We ran DD-PBE0 on fluorine substituting for oxygen in amorphous indium gallium zinc oxide (In:Ga:Zn = 1:3:6) (O site with original O–Zn bond lengths of 1.93, 1.98, 2.00 and 2.11 Å, EF at the CBM, referenced to ½F₂ and ½O₂) (remark: a learned potential made the glass; not checked against measurements; one site in one model) and found that its E_f (q = +1) is -0.18 eV and its E_f (q = -1) is 0.11 eV.
When O interstitial defect in amorphous InGaZnO₄ (at a site where it rests at charge 0 as a peroxide ion, with O bonded to Ga at 1.94 Å, Ga at 2.32 Å, and O bonded to Ga at 1.89 Å, Zn at 2.27 Å, Zn at 2.36 Å, Fermi level at the conduction band minimum, against ½O2) is calculated with HISS (remark: a learned potential made the glass; not checked against measurements, and a related check on crystals missed; one site in one model), the E_f (q = 0) is 1.04 eV and the E_f (q = -2) is -2.01 eV.
When Zn(C₂H₅) on Ru(0001) is calculated with optB88-vdW//rev-vdW-DF2 (remark: the same calculation in rev-vdW-DF2 missed its lab check), the E_form (ref. Zn(s), CH₄(g), H₂(g)) is 0.58 eV.
We ran HSE06 (relaxed in HSE06) on chlorine substituting for oxygen in amorphous indium zinc oxide with In:Zn = 1:2 (on a threefold O site with Zn (1.87, 1.89 Å) and In (2.13 Å) neighbors in the defect-free host, Fermi energy at the conduction band edge, with respect to ½Cl₂ and ½O₂) (remark: a learned potential made the glass; not checked against measurements; one site in one model; includes a lasting rearrangement of the glass) and found that its E_f (q = -1) is 2.61 eV.
We ran r2SCAN+rVV10//rev-vdW-DF2 on CCHCHCCHCC on Mo(110) (remark: the same calculation in rev-vdW-DF2 missed its lab check) and found that its formation energy (reference species: CH₄(g), H₂(g)) is 6.48 eV.
When near-interfacial V_O in an amorphous HfO₂/InGaZnO₄ bilayer, both layers amorphous (with the Fermi level at the a-InGaZnO₄ VBM and O₂ molecules as reference state, 1.4 Å into a-InGaZnO₄ from interface 1, bonds to 1 gallium and 2 zinc) is calculated with r²SCAN (remark: one site in one model; includes a wider rearrangement of the stack; not converged with the cell's size; a lower structure may be missing; not checked against measurements), the E_f (q = +2) is -2.13 eV.
When Ti(CH₃) on N/Ti-terminated TiN(100) is calculated with optB88-vdW//rev-vdW-DF2 (remark: the same calculation in rev-vdW-DF2 missed its lab check), the E_form (ref. Ti(s), CH₄(g), H₂(g)) is 1.71 eV.
We ran rev-vdW-DF2 on Hf(HCl)(NH)Cl2 adsorbed on Hf/N-terminated HfN(100) (remark: this method missed its lab check) and found that its formation energy taking Hf(s), HCl(g), NH₃(g) and H₂(g) as the reference states is -6.32 eV.
We ran rev-vdW-DF2 on atomic Ni adsorbed on Ni/Si-terminated NiSi(111) precovered with 13.0 Si per nm² (lateral cell area: 1.16 nm²) (remark: this method missed its lab check on clean surfaces) and found that its ΔE_form vs. Ni(s) is -0.41 eV and its E_ads − E_ads(clean surface), positive if weaker is 0.10 eV.
We ran RPBE//rev-vdW-DF2 on Al(CH3)I adsorbed on Al-terminated Al3Ti(110) (remark: the same calculation in rev-vdW-DF2 missed its lab check) and found that its formation energy taking Al(s), CH₄(g), HI(g) and H₂(g) as the reference states is -1.07 eV.
When CHC(C)OH on Rh(211) is calculated with optB88-vdW//rev-vdW-DF2 (remark: the same calculation in rev-vdW-DF2 missed its lab check), the formation energy relative to CH₄(g), H₂O(g) and H₂(g) is 2.81 eV.
When AlCpCl adsorbed on Al/Ni-terminated NiAl(110) is calculated with r2SCAN+rVV10//rev-vdW-DF2 (remark: the same calculation in rev-vdW-DF2 missed its lab check), the formation energy taking Al(s), CH₄(g), HCl(g) and H₂(g) as the reference states is 3.83 eV.
When interstitial O in amorphous In-Ga-Zn oxide (In:Ga:Zn = 1:3:2) (at a site where it rests at charge 0 as a peroxide ion, with O bonded to Zn at 1.98 Å, Zn at 2.07 Å, and O bonded to Ga at 1.85 Å, Ga at 2.13 Å, Fermi level at the conduction band minimum, against ½O2) is calculated with HSE06 (relaxed in HSE06) (remark: a learned potential made the glass; not checked against measurements, and a related check on crystals missed; one site in one model; includes a lasting rearrangement of the glass), the E_f (q = -1) is 0.02 eV and the E_f (q = -2) is -1.38 eV.
We ran r2SCAN+rVV10//rev-vdW-DF2 on SiHN(C(CH3)(NCH3))(CH3) adsorbed on Si-terminated MnP-type RhSi(011) (axes b < a < c) (remark: the same calculation in rev-vdW-DF2 missed its lab check) and found that its reaction energy of formation from gaseous CH₄, NH₃, SiH₄ and H₂ is 1.99 eV.
We ran RPBE//rev-vdW-DF2 on CH3CH2CH2CH adsorbed on Al-terminated θ-CuAl2(001) (remark: the same calculation in rev-vdW-DF2 missed its lab check) and found that its formation energy (reference species: CH₄(g), H₂(g)) is 3.17 eV.
We ran HSE06 on near-interfacial V_O in an amorphous HfO₂/Al₂O₃ bilayer, both layers amorphous (with the Fermi level at the a-HfO₂ VBM and O₂ molecules as reference state, 1.7 Å into a-HfO₂ from interface 2, bonds to 1 aluminum and 2 hafnium) (remark: one site in one model; includes a wider rearrangement of the stack; not converged with the cell's size; a lower structure may be missing; not checked against measurements) and found that its E_f (q = +2) is -2.46 eV.